When a free-standing 2D crystal of indium gallium telluride InGaTe₂ is calculated with LDA (remark: doubtful), the ionization potential is 5.49 eV.

We ran r2SCAN on a free-standing 2D crystal of Sb₂Te₃ (antimony telluride) and found that its ionization potential is 5.02 eV.

When a sheet of WTe2 (two layers, parallel, Te over Te) is calculated with WC, the ionization potential is 4.74 eV.

When a free-standing 2D crystal of PtSe₂ (platinum diselenide) is calculated with r2SCAN+rVV10, the ionization potential is 5.95 eV.

When a free-standing 2D crystal of InGaSSe (two monolayers in the same orientation, selenium above gallium) is calculated with HSE06@PBE (remark: doubtful), the ionization potential is 6.35 eV.

When a sheet of ZrSSe (two layers, turned 180°, S over Zr) is calculated with HSEsol (remark: doubtful), the ionization potential is 6.33 eV.

We ran rev-vdW-DF2 on a sheet of GeSb2Se4 (remark: doubtful) and found that its ionization potential is 5.81 eV.

We ran HSE06 on a free-standing 2D crystal of LaLuGeI₂ (remark: doubtful) and found that its ionization potential is 4.83 eV.

We ran LDA on a free-standing 2D crystal of Bi₂Se₂Te (two monolayers in the same orientation, selenium above tellurium) and found that its ionization potential is 5.73 eV.

We ran rev-vdW-DF2 on a free-standing 2D crystal of MoTe₂ (molybdenum ditelluride) (bilayer, parallel stacking, Te over Te) and found that its ionization potential is 5.10 eV.

When a free-standing 2D crystal of WSeTe (two monolayers in the same orientation, tellurium above selenium) is calculated with r2SCAN (remark: doubtful), the ionization potential is 5.47 eV.

When a free-standing 2D crystal of InTe (indium monotelluride) (2L, θ = 0°, Te-over-hollow registry) is calculated with r2SCAN+D3(BJ) (remark: doubtful), the ionization potential is 5.22 eV.